Computed values

PBEsol (partly with r2SCAN force constants) + T-matrix predicts that substitutional B on the Al site (BAl) in zinc-blende AlP (neutral charge state) (remark: not checked against measurements) has a phonon-scattering resonance frequency f_res of 6.1 THz.
HSE06 (partly with r2SCAN force constants) + T-matrix predicts that substitutional O (OGe) in Ge (charge state -2, O relaxed off-center, resembling an interstitial–vacancy pair) (remark: not checked against measurements; rough, as its electronic state depends on the k-points; rough, as an atom is too loosely held to be harmonic; rough, as it relaxed to another structure than r2SCAN's; that move may be an artifact of one k-point) has a phonon-scattering resonance frequency f_res of 1.5 THz.
PBEsol (partly with r2SCAN force constants) + T-matrix predicts that Ge on Si's site in β-Si3N4 (P63/m) (neutral) (remark: not checked against measurements; this method makes the pure crystal's conductivity far too high) has a phonon-scattering resonance frequency f_res of 5.0 THz.
r2SCAN + T-matrix gives substitutional Er on the Mg site (ErMg) in MgO (defect charge of +1) (remark: not checked against measurements; the defect's scattering is probably a little low; a weak resonance can come from the cell's size) a phonon-scattering resonance frequency f_res of 3.8 THz.
HSE06 (partly with r2SCAN force constants) + T-matrix predicts that substitutional As on the B site (AsB) in BN (#216) (q = +1, spin S = 1/2) (remark: not checked against measurements; the defect's scattering is probably a little low; a weak resonance can come from the cell's size; leaves out scattering by the defect's spin or reorientation; from a small supercell, whose images affect the defect strongly) has a phonon-scattering resonance frequency f_res of 7.7 THz.
PBEsol (partly with r2SCAN force constants) + T-matrix gives C on In's site in zinc-blende InAs (F-43m) (charge +1) (remark: not checked against measurements; the defect's scattering is probably a little low; a weak resonance can come from the cell's size; from a small supercell, whose images affect the defect strongly; the host's gap nearly or wholly closes in this functional) a phonon-scattering resonance frequency f_res of 2.5 THz.
r2SCAN + T-matrix gives substitutional Nb on the Si site (NbSi) in 4H-CSi (4H structure, k site of the Si sublattice, defect charge +1) (remark: not checked against measurements; the defect's scattering is probably a little low; a weak resonance can come from the cell's size) a phonon-scattering resonance frequency f_res of 4.6 THz.
PBEsol (partly with r2SCAN force constants) + T-matrix gives substitutional Gd on the Ga site (GdGa) in AsGa (neutral charge state) (remark: not checked against measurements; from a small supercell, whose images affect the defect strongly) a phonon-scattering resonance frequency f_res of 1.1 THz.
r2SCAN + T-matrix gives substitutional Ta on the Ga site (TaGa) in alpha-Ga2O3 (#167) (defect charge of +2) (remark: not checked against measurements; the defect's scattering is probably a little low; a weak resonance can come from the cell's size) a phonon-scattering resonance frequency f_res of 2.8 THz.
PBEsol (partly with r2SCAN force constants) + T-matrix gives substitutional O (OC) in cubic diamond (C) (defect charge of -2) (remark: not checked against measurements; from a small supercell, whose images affect the defect strongly) a phonon-scattering resonance frequency f_res of 7.7 THz.
r2SCAN + T-matrix gives substitutional H on the Sb site (HSb) in GaSb (charge state -2, H relaxed off-center, resembling an interstitial–vacancy pair) (remark: not checked against measurements; the defect's scattering is probably a little low; a weak resonance can come from the cell's size; rough, as an atom is too loosely held to be harmonic) a phonon-scattering resonance frequency f_res of 1.0 THz.
HSE06 (partly with r2SCAN force constants) + T-matrix gives Y on Si's site in diamond cubic Si (Fd-3m) (charge -1, Y relaxed off the site) (remark: not checked against measurements; from a small supercell, whose images affect the defect strongly; rough, as an atom is too loosely held to be harmonic) a phonon-scattering resonance frequency f_res of 1.1 THz.
PBEsol (partly with r2SCAN force constants) + T-matrix gives substitutional Au on the In site (AuIn) in InP (defect charge of -2) (remark: not checked against measurements; the defect's scattering is probably a little low; a weak resonance can come from the cell's size) a phonon-scattering resonance frequency f_res of 1.2 THz.
PBEsol (partly with r2SCAN force constants) + T-matrix gives substitutional P on the B site (PB) in cubic AsB (#216) (defect charge of +2) (remark: not checked against measurements; from a small supercell, whose images affect the defect strongly) a phonon-scattering resonance frequency f_res of 4.0 THz.
PBEsol (partly with r2SCAN force constants) + T-matrix predicts that the oxygen monovacancy (V_O) in GaInO4Zn (#160) (ordered configuration, O site with Zn_1In_3 coordination, +2 charge state) (remark: not checked against measurements; the defect's scattering is probably a little low; a weak resonance can come from the cell's size; the real, disordered material conducts heat much less well; a lower structure may have been missed; this charge state may not be the stable one) has a phonon-scattering resonance frequency f_res of 2.2 THz.
PBEsol (partly with r2SCAN force constants) + T-matrix predicts that Sn on B's site in zinc-blende BP (F-43m) (charge +1) (remark: not checked against measurements; from a small supercell, whose images affect the defect strongly) has a phonon-scattering resonance frequency f_res of 3.4 THz.
r2SCAN + T-matrix gives substitutional Sb on the Be site (SbBe) in alpha-BeO (defect charge of +1) (remark: not checked against measurements; the defect's scattering is probably a little low; a weak resonance can come from the cell's size) a phonon-scattering resonance frequency f_res of 1.8 THz.
PBEsol (partly with r2SCAN force constants) + T-matrix predicts that P on Al's site in wurtzite AlN (P63mc) (neutral) (remark: not checked against measurements) has a phonon-scattering resonance frequency f_res of 3.7 THz.
HSE06 (partly with r2SCAN force constants) + T-matrix gives substitutional vanadium on the Sn site in rutile O2Sn (defect charge of +1) (remark: not checked against measurements; the defect's scattering is probably a little low; a weak resonance can come from the cell's size; the change in the bonds probably reaches beyond the atoms calculated; rough, as an atom is too loosely held to be harmonic) a phonon-scattering resonance frequency f_res of 0.83 THz.
r2SCAN + T-matrix predicts that substitutional Ta on the Al site (TaAl) in AlAs (charge-neutral, N↑ − N↓ = 2) (remark: not checked against measurements; leaves out scattering by the defect's spin or reorientation) has a phonon-scattering resonance frequency f_res of 1.8 THz.
r2SCAN + T-matrix gives substitutional Sb on the Al site (SbAl) in alpha-Al2O3 (#167) (defect charge of +2) (remark: not checked against measurements; the defect's scattering is probably a little low; a weak resonance can come from the cell's size) a phonon-scattering resonance frequency f_res of 4.9 THz.